Within DFT (LDA), polar Pca2₁ HfO$_{2}$ with cation-site fractions of 3.12% Ba and 3.12% Mo (σ = 0, Hf$_{30}$BaMoO$_{64}$ SQS (one configuration), monodomain, direction 1 = longest axis, direction 3 = +P defined from the fluorite structure) (remark: not checked against measurements) is found to have a piezoelectric stress coefficient e$_{31}$ of -1.86 C/m², a piezoelectric stress coefficient e$_{32}$ of -1.43 C/m², a piezoelectric stress coefficient e$_{15}$ of -0.18 C/m² and a piezoelectric stress coefficient e$_{24}$ of 0.80 C/m².

Within DFT-PBEsol, polar orthorhombic (Pca21) Hf0.5Zr0.5O2 with Ho on 12.5% of the cation sites and compensating vacancies on 3.12% of the O sites (stress-free, one quasi-random Hf14Zr14Ho4O62 cell, single domain, axis 1 the long one and 3 along the polarization as counted from fluorite) (remark: not checked against measurements) is found to have a piezoelectric stress coefficient e$_{31}$ of 0.18 C/m², a piezoelectric stress coefficient e$_{32}$ of -1.02 C/m², a piezoelectric stress coefficient e$_{15}$ of 0.24 C/m² and a piezoelectric stress coefficient e$_{24}$ of 0.78 C/m².

Within DFT-PBEsol, polar orthorhombic (Pca21) ZrO2 with Ca on 6.25% of the cation sites and compensating vacancies on 3.12% of the O sites ((001) film at +2% biaxial strain, one quasi-random Zr30Ca2O62 cell, single domain, axis 1 the long one and 3 along the polarization as counted from fluorite) (remark: not checked against measurements; the polar phase is strongly distorted) is found to have a piezoelectric stress coefficient e$_{31}$ of -0.45 C/m², a piezoelectric stress coefficient e$_{32}$ of -2.84 C/m², a piezoelectric stress coefficient e$_{15}$ of -0.10 C/m² and a piezoelectric stress coefficient e$_{24}$ of 1.07 C/m².

polar orthorhombic (Pca21) HfO2 with Eu on 18.8% of the cation sites and compensating vacancies on 4.69% of the O sites (stress-free, one quasi-random Hf26Eu6O61 cell, single domain, axis 1 the long one and 3 along the polarization as counted from fluorite) was studied in DFT-PBEsol (remark: not checked against measurements; the polar phase is strongly distorted; a more distorted form of the stress-free polar phase is lower), where its piezoelectric stress coefficient e$_{31}$ equals 0.25 C/m², its piezoelectric stress coefficient e$_{32}$ equals -0.44 C/m², its piezoelectric stress coefficient e$_{15}$ equals 0.26 C/m² and its piezoelectric stress coefficient e$_{24}$ equals 0.60 C/m².

Pca2₁ ZrO$_{2}$ with 12.5% Eu on cation sites, compensated by vacancies on 3.12% of O sites (σ = 0, Zr$_{28}$Eu$_{4}$O$_{62}$ SQS (one configuration), monodomain, direction 1 = longest axis, direction 3 = +P defined from the fluorite structure) was studied in r²SCAN+rVV10 (remark: not checked against measurements; a more distorted form of the stress-free polar phase is lower), where its piezoelectric stress coefficient e$_{31}$ equals -0.06 C/m², its piezoelectric stress coefficient e$_{32}$ equals -1.15 C/m², its piezoelectric stress coefficient e$_{15}$ equals 0.04 C/m² and its piezoelectric stress coefficient e$_{24}$ equals 0.85 C/m².